Calculations on isolated Ru_ad on Cu(100) (biaxial tension, ε = 3%) with r²SCAN+rVV10 (remark: this method missed its lab check on metal adatoms; the adatom is metastable, as it's lower once it enters or rearranges the surface) yield an energy of adsorption from the free atom (negative for stable adsorption) of -3.951 eV.